formula	symmetry	system	functional	result
Y2Hg	Pnma	-	r²SCAN	ρ 7.57 g/cc; energy relative to competing phases -56 meV per atom; cohesive energy (E_coh) 3.37 eV atom⁻¹; density of states at the Fermi energy 0.25 per eV per atom
lithium scandium chloride Li3ScCl6	C2/m	-	PBE	ρ 2.13 g/cc; energy relative to competing phases 30 meV per atom; cohesive energy (E_coh) 3.72 eV atom⁻¹
Cs2SiCl6	Fm-3m	-	r2SCAN+rVV10	total magnetic moment per atom 0.00 μB per atom
KClO4	P6222	-	PBE	total magnetic moment per atom 0.00 μB per atom
cesium sodium selenide CsNa3Se2	R-3m	-	r²SCAN	total magnetic moment per atom 0.00 μB per atom
lithium lead chloride LiPbCl3	Ia-3	-	r2SCAN+rVV10	ΔH_f -1.68 eV atom⁻¹
cobalt technetium oxide CoTcO3	R-3	-	r2SCAN+U	computed bandgap 1.37 eV
magnesium dinitrate	Pa-3	-	r²SCAN	r2SCAN electronic dielectric constant 2.39
monostrontium ruthenate	Imma	double counting: following, kelvin: 600	PBEsol+DMFT at 600 K	DMFT magnetic-ion character of the band-edge states (lesser of the two edge values, 0 if there is no gap or a broad band defines it) 0.0 %
U2Re2Os	Cmcm	-	r²SCAN	ΔH_f 0.05 eV atom⁻¹
BaSrMn2As4	Amm2	-	r²SCAN	computed direct gap E_g^dir 0.21 eV
magnesium manganese carbide Mg3MnC	P3m1	-	r²SCAN	mean atomic volume 16.2 Å^3/atom
calcium iron oxide Ca4FeO5	R-3m	-	a learned potential, quasi-harmonic to first order, on a structure that the potential relaxed and DFT didn't	average linear thermal expansion coefficient at room temperature (machine-learning potential) 12.8 10⁻⁶/K; mean α_L (ML potential, 300–1000 K) 14.2 10⁻⁶/K; thermodynamic Grüneisen parameter at room temperature computed with a machine-learned interatomic potential 1.77; constant-volume temperature derivative of pressure at room temperature from a machine-learned force field 4.77 MPa/K; α_a(300 K) from a machine-learned interatomic potential 12.1 10⁻⁶/K; MLIP-predicted axial thermal expansion coefficient α_b at room temperature 12.1 10⁻⁶/K
thallium nickel manganese chloride Tl3Ni2MnCl9	R3m	-	r2SCAN+U+rVV10	largest local moment 4.40 Bohr magnetons; saturation magnetisation μ_0M_s 0.00 T; min(E_non-FM) − E_FM -42 meV per magnetic atom
(P4)(NH3)	Cm	-	r2SCAN+D4	computed direct gap E_g^dir 3.79 eV
vanadium beryllium carbide VBeC	P4/nmm	-	PBE	ΔH_f -0.20 eV atom⁻¹